Calculated properties

* Si(100)-(2×1) with coadsorbed NH2 and H (one pair per dimer, all NH2 along one edge of the dimer row), band of the bend of NH bonded to two Si (the higher in wavenumber of 2 such; one mode per cell) at the reacting site after the step N-H* + SiMe3(NMe2) → N-SiMe3* + HNMe2, cell area 1.2 nm²: rev-vdW-DF2 (remark: the product may have lower forms) harmonic wavenumber 1216 cm-1